crystal; case; method; remark; result
Mg in place of one Ru atom 2.3 Å below the Ru(10-11) surface; -; r2SCAN+rVV10 on rescaled rev-vdW-DF2 geometries; the same calculation in rev-vdW-DF2 missed its lab check on pure metals; "substitution energy of Mg for Ru relative to bulk Mg and bulk Ru 0.74 eV; E_segr from a like site at 4.4 Å depth to this site (negative if exothermic) 0.10 eV"
Ni in place of one Mo atom 4.6 Å below the Si-terminated hexagonal MoSi2(10-11) surface; -; BEEF-vdW on rescaled rev-vdW-DF2 geometries; the same calculation in rev-vdW-DF2 missed its lab check on pure metals; E_f(Ni_Mo) referenced to solid Mo and FM bulk Ni 1.67 eV
one hydrogen atom replacing a host atom 3.4 Å beneath the (100) face of ferromagnetic nickel; H against the vacancy wall, formation of the vacancy counted; r2SCAN+rVV10 on rescaled rev-vdW-DF2 geometries; the same calculation in rev-vdW-DF2 missed its lab check on pure metals; "replacement energy of Ni by H, with ½ H2(g) as the H source and ferromagnetic solid Ni as the Ni reservoir 1.46 eV; E_segr from a like site at 5.2 Å depth to this site (negative if exothermic) 0.06 eV"